DFT results

Q: What does r2SCAN on HSE06 geometries give for Sc on the Hf site paired with Si on the Hf site (Sc_Hf–Si_Hf) in polar orthorhombic hafnium dioxide (Pca2₁) (charge -2, spin 1/2, about C1 symmetry, nucleus: O with 3 Hf at 2.08 to 2.14 Å, 2.65 Å from the atom with the most spin) (remark: the electron may be partly the host's own)?
A: The ¹⁷O quadrupole coupling constant is -1.31 MHz and the Voronoi atomic spin population ρ is 0.048 electrons.

Q: What does DD-r2SCAN give for P on the C site paired with a C-site vacancy (P_C–V_C) in 4H-silicon carbide (P6₃mc) (on the hexagonal site of C and the quasi-cubic site of C, net spin 0 μB at charge +1 and 1 μB at charge 0) (remark: one charge is never the lowest (negative U))?
A: The ΔQ (+1/0) is 2.17 amu^½ Å and the maximum displacement of any atom between the q = +1 and q = 0 geometries is 0.28 Å.

Q: What does LDA on r2SCAN+rVV10 geometries give for the short-circuited TiN(111)/wz-Al₀.₆₇Sc₀.₃₃N(0001)/TiN(111) heterostructure with each electrode terminated by its Ti plane (8 cation planes thick, ordered alloy with zigzag chains of the rarer cation, rock-salt TiN strained to fit the film, abrupt single-domain model, with Nb in place of the metal of the electrode's first plane at its top interface, polarized toward the top interface) (remark: not checked against measurements; the electrode is strained by up to 5.6%)?
A: The Ez in the film (+z along the out-of-plane polarization) is 4.8 MV/cm.

Task: estimate the RPBE//rev-vdW-DF2 result for the decomposition of Al(CH₃)₂Cl* to Al(CH₃)₂* + Cl* on the Al/Co termination of CoAl(110) in the presence of preadsorbed aluminum (14.3 atoms/nm²) (0.91 nm² cell) (remark: this method puts whole depositions too far uphill; it may split as it lands; an adsorbed state may be short-lived).
Answer: energy change of the surface reaction, each species adsorbed on its own 0.04 eV